Simulation summary

Crystal	Case	Functional	Remark	¹⁷O quadrupole coupling C_Q (eQV_zz/h) [MHz]
reduced-density amorphous InGaZnO4 (ρ = 4.75 g cm⁻³)	O atom (bonded to 2 In and 1 Zn; 2.90 Å from the defect) at interstitial H (charge -1; as H on metal; nearest metals Zn at 1.6 Å, In at 2.1 Å, Zn at 2.1 Å, Ga at 3.0 Å and In at 3.2 Å)	LAK on r2SCAN geometries	such values missed their lab check; a learned potential made the glass; usually not the lowest form at this charge	-5.17
amorphous InGaZnO_x (In/Ga/Zn molar ratio 5/1/6)	O atom (bonded to 3 In and 1 Zn; to 2 In and 1 Zn without the defect; 2.79 Å from the defect) at interstitial H (charge -1; as a hydroxyl; nearest metals Zn at 2.1 Å, In at 2.4 Å, Zn at 2.5 Å, Zn at 2.6 Å and Zn at 2.9 Å)	HSE06 on r2SCAN geometries	such values missed their lab check; a learned potential made the glass; the structure isn't a minimum in HSE06; it may ionize in a larger cell; metals trap two of the electrons, and in HSE06 such forms are almost never as stable as charge +1; includes a lasting rearrangement of the glass	-1.62